DFT (PBEsol) predicts that K₄Li₃AgTi₂S₈ in P1, triclinic has a formation energy referenced to the P1 phases of K₂Ag₂TiS₄ and K₂Li₂TiS₄ of -1.708 meV per atom. HSE06+D3(BJ) gives a Cl_S center (site 1 of 4) in zirconium titanium vanadium sulfide Zr₂TiVS₈ in P3̄m1, trigonal (1 out of 24) (remark: doubtful: the cells may differ in a second way, such as a distortion that only some of them made, so their differences needn't come from the stated change) a theoretical largest energy gap near the Fermi level of 0.532 eV and a maximum local spin moment of 1.204 Bohr magnetons. HSEsol predicts that S substituting for Se in MoCu3Se4 in P-43m (1 in 16) has a mean density of states in a window of roughly ±0.4 eV centred on EF of 0.585 states/eV per atom. PET-OMat-S (machine-learned potential) gives VCuAu in Ama2 a compression modulus of 119 GPa. r2SCAN+D3(BJ)+SOC gives intermetallic Nb₂Ir₂In in P4/mbm, tetragonal (remark: doubtful: it includes the strain energy of another functional's geometry) a formation energy from the elements of -0.5 eV per atom. HSE06 hybrid DFT predicts that a (10-10) film of IrPt2 (about 12 Å thick ({211} on the underlying cubic axes), with Ni for the outermost Pt) has a total magnetic moment per atom of 0.4 μB/atom. r2SCAN meta-GGA gives Ni substituting for Fe in FePt5 in P-62m (1 in 6) an a-axis length of 4.778 angstrom, a c of 4.536 angstrom, an average nearest-neighbor distance at the 12-coordinate dopant site of 2.769 angstrom and a change in average atomic volume of -0.197 %. MEAM (force field) predicts that intermetallic Pt₅Al in Cmmm, orthorhombic has a compression modulus of 280 GPa.